DFT results

r²SCAN predicts that ordered Ti₃Ga₀.₂₅Al₀.₇₅ (space group Pmmm) has an electric field gradient Vzz at Ga of -0.74 ×10²¹ V/m², an electric field gradient asymmetry η at the gallium nucleus of 0.09, a magnitude of e²qQ/h at the Ga site of 3.07 MHz and a position of the highest-frequency peak in the gallium NQR spectrum of 1.54 MHz. r²SCAN gives EuCoAs₂ (space group Cmcm) an electric field gradient Vzz at Eu of -2.69 ×10²¹ V/m², an electric field gradient asymmetry η at the europium nucleus of 0.25, a magnitude of e²qQ/h at the Eu site of 58.8 MHz, a position of the highest-frequency peak in the europium NQR spectrum of 17.4 MHz, an electric field gradient Vzz at Co of -2.71 ×10²¹ V/m² and an electric field gradient asymmetry η at the cobalt nucleus of 0.25. r²SCAN+rVV10 predicts that La₂InTe (space group Pmmm) has an electric field gradient Vzz at In of 12.0 ×10²¹ V/m², an electric field gradient asymmetry η at the indium nucleus of 0.20, a magnitude of e²qQ/h at the In site of 223 MHz, a position of the highest-frequency peak in the indium NQR spectrum of 37.1 MHz, an electric field gradient Vzz at Te of 3.68 ×10²¹ V/m² and an electric field gradient asymmetry η at the tellurium nucleus of 0.34. r²SCAN gives D019 Mg₃Al an electric field gradient Vzz at Mg of 0.18 ×10²¹ V/m², an electric field gradient asymmetry η at the magnesium nucleus of 0.95, a magnitude of e²qQ/h at the Mg site of 0.875 MHz, a position of the highest-frequency peak in the magnesium NQR spectrum of 0.233 MHz and an electric field gradient Vzz at Al of 0.02 ×10²¹ V/m². r²SCAN gives LaY₃Ga₂ (space group Pmc2₁) an electric field gradient Vzz at La of 10.2 ×10²¹ V/m², an electric field gradient asymmetry η at the lanthanum nucleus of 0.45, a magnitude of e²qQ/h at the La site of 50.8 MHz and a position of the highest-frequency peak in the lanthanum NQR spectrum of 10.7 MHz. r²SCAN+rVV10 gives C₁₆H₁₂N₂O₅Pb (space group C2/c) an electric field gradient Vzz at N of -7.51 ×10²¹ V/m², an electric field gradient asymmetry η at the nitrogen nucleus of 0.13, a magnitude of e²qQ/h at the N site of 3.71 MHz, a position of the highest-frequency peak in the nitrogen NQR spectrum of 2.90 MHz, an electric field gradient Vzz at Pb of -11.3 ×10²¹ V/m² and an electric field gradient asymmetry η at the lead nucleus of 0.96. r²SCAN+rVV10 gives YAlTe2 (space group Pm) an electric field gradient Vzz at Y of 2.44 ×10²¹ V/m², an electric field gradient asymmetry η at the yttrium nucleus of 0.84, an electric field gradient Vzz at Al of -3.16 ×10²¹ V/m², an electric field gradient asymmetry η at the aluminum nucleus of 0.40, a magnitude of e²qQ/h at the Al site of 11.2 MHz and a position of the highest-frequency peak in the aluminum NQR spectrum of 3.26 MHz. r²SCAN predicts that SrCr₂O₇ (space group P4₂/nmc) has an electric field gradient Vzz at Sr of 6.04 ×10²¹ V/m², an electric field gradient asymmetry η at the strontium nucleus of 0.13, a magnitude of e²qQ/h at the Sr site of 44.5 MHz and a position of the highest-frequency peak in the strontium NQR spectrum of 7.41 MHz. r²SCAN gives ZrFe6Sn6 (space group P6/mmm) an electric field gradient Vzz at Zr of -2.88 ×10²¹ V/m², an electric field gradient asymmetry η at the zirconium nucleus of 0.00, a magnitude of e²qQ/h at the Zr site of 12.2 MHz, a position of the highest-frequency peak in the zirconium NQR spectrum of 3.67 MHz, an electric field gradient Vzz at Fe of 3.47 ×10²¹ V/m² and an electric field gradient asymmetry η at the iron nucleus of 0.75. r²SCAN+rVV10 predicts that La₆SeBr₈ (space group R3̄) has an electric field gradient Vzz at La of -5.02 ×10²¹ V/m², an electric field gradient asymmetry η at the lanthanum nucleus of 0.20, a magnitude of e²qQ/h at the La site of 25.0 MHz, a position of the highest-frequency peak in the lanthanum NQR spectrum of 5.34 MHz, an electric field gradient Vzz at Se of 1.27 ×10²¹ V/m² and an electric field gradient asymmetry η at the selenium nucleus of 0.00. r²SCAN predicts that FeRh2Cu2 (space group R-3m) has an electric field gradient Vzz at Fe of 1.98 ×10²¹ V/m², an electric field gradient asymmetry η at the iron nucleus of 0.00, an electric field gradient Vzz at Rh of 1.58 ×10²¹ V/m², an electric field gradient asymmetry η at the rhodium nucleus of 0.00, an electric field gradient Vzz at Cu of 1.97 ×10²¹ V/m² and an electric field gradient asymmetry η at the copper nucleus of 0.00. r²SCAN predicts that Y₄Ga₁₂Sn (space group Im3̄m) has an electric field gradient Vzz at Y of 6.36 ×10²¹ V/m², an electric field gradient asymmetry η at the yttrium nucleus of 0.00 and an electric field gradient Vzz at Sn of 0.00 ×10²¹ V/m².